{"formula": "pristine Ru(0001)", "case": "Ru atom (in C8H8O2Ru; bonded to 6 C, and to 2 Ru of the surface) of reacted tricarbonyl(1,3-cyclohexadiene)ruthenium (split into C8H8O2Ru (on Ru) and CO (on Ru)), surface concentration Γ = 0.99 nm⁻²", "xc": "r2SCAN+rVV10", "remark": "other products may be lower", "Ru-C bond length (min) [Å]": 2.01, "Ru-C bond length (max) [Å]": 2.31, "shortest bond length Ru-Ru (to the surface) [Å]": 2.55, "longest bond length Ru-Ru (to the surface) [Å]": 2.60, "perpendicular height above the outermost heavy atom of the adsorbate-free substrate [Å]": 2.1}
{"formula": "bare RuAl(110)", "case": "Ru atom (in C12H13Ru; bonded to 7 C, and to 2 Al and Ru of the surface) of reacted (benzene)(1,3-cyclohexadiene)ruthenium (split into C12H13Ru (on Al and Ru) and H (on Ru)), coverage 1.00 per nm²", "xc": "r2SCAN+rVV10", "remark": "other products may be lower", "Ru-C bond length (min) [Å]": 2.09, "Ru-C bond length (max) [Å]": 2.27, "minimum adsorbate–substrate bond length d(Ru–Al) [Å]": 2.56, "longest Ru–Al bond length to the surface [Å]": 2.73, "bond length from adsorbate Ru to surface Ru [Å]": 3.01, "perpendicular height above the outermost heavy atom of the adsorbate-free substrate [Å]": 2.2}